Simulation summary

Ta2V3Mn (space group R-3m), (01-12) surface, no spin
functional: DFT-PBEsol
surface energy: 3.51 J/m^2

rhombohedral Cu₃O₂ (11-20) (space group R-3m)
functional: DFT-r2SCAN
surface energy: 0.33 J/m^2

orthorhombic Zr₃BN (001) (space group Cmcm)
functional: DFT-r2SCAN
surface energy: 2.12 J/m^2

rhombohedral Ag₁₇Pt₉Si (10-11) (space group R3m)
functional: DFT-r2SCAN
surface energy: 1.11 J/m^2

orthorhombic CuPdTi₄ (131) (space group Cmmm)
functional: DFT-r2SCAN
surface energy: 1.95 J/m^2

Magnéli phase V₅O₉ (121)
functional: r2SCAN+U+rVV10
surface energy: 1.14 J/m^2

orthorhombic Cu₃PdLa₄ (001) (space group Pmm2)
functional: DFT-r2SCAN
surface energy: 0.70 J/m^2

monoclinic ordered AgAlTe₀.₄₃₇₅Se₁.₅S₀.₀₆₂₅ (24-1) (space group C2)
functional: DFT-r2SCAN
surface energy: 0.38 J/m^2

tetragonal Ti₅Si₂Sb (105) (space group I4/mcm)
functional: DFT-r2SCAN
surface energy: 1.94 J/m^2

trigonal CsSbTeO₆ (0001) (space group P312)
functional: DFT-r2SCAN
surface energy: 0.31 J/m^2

rhombohedral Cu₂Ni₁₅Y₂ (01-15) (space group R-3m)
functional: DFT-r2SCAN
surface energy: 2.20 J/m^2

tetragonal Ba₃GeO₅ (112) (space group I4/mcm)
functional: DFT-r2SCAN
surface energy: 0.77 J/m^2

MgZr8 (space group Cmcm), (221) surface
functional: DFT-r2SCAN
surface energy: 1.69 J/m^2

orthorhombic PtNa₂S₂ (021) (space group Cmc2₁)
functional: r2SCAN+rVV10
surface energy: 0.56 J/m^2

hexagonal FeAs (10-11) (space group P6₃/mmc)
functional: DFT-r2SCAN
surface energy: 0.73 J/m^2

hexagonal Sn₃Zr₅C (21-30) (space group P6₃/mcm)
functional: DFT-PBEsol
surface energy: 1.65 J/m^2